Within r2SCAN+U, ZnCoPuO6 (P-31c) is found to have an electron density of states mass of 4.6 m_e, an effective density of conduction states at 300 K of 2.4e+20 per cm³, a distance to the next conduction band of its spin of 0.00 eV, a distance to the conduction bottom of the other spin of 0.24 eV, a hole mass of 4.2 m_e and a hole density of states mass of 12 m_e.
C21H15FO2 (P2_1) was studied in r2SCAN+rVV10, where its electron mass (at 4° from [10−1]) equals 6.8 m_e, its electron mass (at 19° from [101]) equals 10 m_e and its electron mass (along b) equals 32 m_e.
LaPt4Ga2Al (R-3m) was studied in DFT-r2SCAN, where its elastic constant (C11) equals 240 GPa, its elastic constant (C12) equals 135 GPa, its elastic constant (C13) equals 97.3 GPa, its elastic constant (C33) equals 173 GPa, its elastic constant (C44) equals 54.4 GPa and its elastic constant (C14) equals 2.3 GPa.
UGeO4 (I4_1/amd) was studied in r2SCAN+U, where its distance to the next valence band of its spin equals 0.18 eV.
Within DFT-r2SCAN, MgTi3Zn4 (Pmmm) is found to have a nearest neighbours (Ti–Zn) of 2.71 Å and a nearest neighbours (Mg–Zn) of 2.73 Å.
Within DFT-r2SCAN, PtRhSbO6 (P-31c) is found to have a bulk over shear modulus of 2.02, a longitudinal sound speed of 6.33 km/s, a transverse sound speed of 3.46 km/s, a mean sound speed of 3.86 km/s, a Debye temperature of 517 K and a minimum lattice thermal conductivity of 1.5 W/(m K).
Cu3Zn2Al8 (Cmmm) was studied in DFT-r2SCAN, where its interband ε2 (0.5 eV) equals 79, its interband ε2 (0.75 eV) equals 43, its interband ε2 (1 eV) equals 37, its interband ε2 (1.25 eV) equals 23, its interband ε2 (1.5 eV) equals 27 and its interband ε2 (2 eV) equals 45.
PdSO4 (P42/m) was studied in DFT-r2SCAN, where its shear modulus equals 16.0 GPa, its Young's modulus equals 41.5 GPa, its Poisson ratio equals 0.30, its density equals 4.09 g/cm³, its hydrostatic bulk modulus equals 25.2 GPa and its universal anisotropy index equals 3.9.